Simulation summary

Compound & Symmetry & Theory & P-type doping limit above the valence-band top [eV] & N-type doping limit below the conduction-band bottom [eV] \\
\hline
YScO3 & #62 & the study of doping limits (r2SCAN, against HSE06's band edges) & 0.71 & 0.71 \\